Simulation summary

crystal; symmetry; system; method; remark; result; experimental value
Zr6NiGa2; P-62m; (11-21) slab; the study of adsorption in HSE06+D4 (starting from r²SCAN's structures); on one of two sides that nearly tie; ΔE_ads of N (HSE06-D4) -3.33 eV; -
Pd3CuAl; Cmcm; -; r2SCAN; -; cell volume per atom 14 Å^3/atom; -
Y2ZrN3; P-3m1; -; PBEsol; -; "modulus of elasticity in shear 148 GPa; Young's modulus of elasticity 357 GPa"; -
Sr2H2Te; P-3m1; -; HSE06; -; net magnetization 0.0 μ_B/atom; -
15R-ZnS; R3m; -; r²SCAN+rVV10; -; B_0 81 GPa; ZnS (cubic ZnS type, F-43m): bulk modulus 76 GPa (mean cation polyhedral modulus, equals crystal's by symmetry)
Sn2Ge2O7; P-1; -; r2SCAN; -; net magnetization 0.0 μ_B/atom; -
Sc2O3 (scandium(III) oxide); R-3c; -; HSE06; -; net magnetization 0.0 μ_B/atom; -
CuGePS; R3m; -; r2SCAN; -; cell volume per atom 19 Å^3/atom; -
SrCeCu2Ge2; P-3m1; -; r2SCAN; the magnetic order is undecided; net magnetization 0.0 μ_B/atom; -
PrAuPb; P63/mmc; (10-12) slab; r2SCAN; -; E_vac − E_F 3.7 eV; -
Cu2B2Te3Se; C2; -; r2SCAN; -; theoretical E_g 1.3 eV; -
fergusonite lutetium orthoniobate; -; chromium at the lutetium position (CrLu); r²SCAN, against HSE06's band edges; -; "donor level below the CBM 3.83 eV; acceptor ionisation energy (E_A − E_V) 3.94 eV; deepest defect level measured from the nearest band edge 1.40 eV; defect luminescence band maximum 2.72 eV; defect capture barrier E_b (classical) 1.67 eV"; -